Cl/Si(100)-(2×1) (1 Cl per dimer atom, then Cl → F at 5.1 nm⁻²), recoil ejection of F from the surface, T = 0 K, cell area A = 1.18 nm², outward recoil ⊥ surface, F bound to 1 surface Si, height −0.42 Å relative to the topmost atom by r2SCAN -> pre-kick F-Si surface-attachment bond length 1.61 Å, net Bader charge of the kicked fluorine atom prior to recoil -0.85 e
α-quartz SiO2(0001) with 9.7 geminal silanols per nm², then modified (added HF: 0.7 per nm²), recoil ejection of F from the surface, T = 0 K, cell area A = 1.44 nm², outward recoil ⊥ surface, F bound to 1 surface Si, height −2.44 Å relative to the topmost atom by r2SCAN -> pre-kick F-Si surface-attachment bond length 1.59 Å, net Bader charge of the kicked fluorine atom prior to recoil -0.84 e, average QTAIM charge of the Si atoms directly bonded to it before the impulse 3.24 e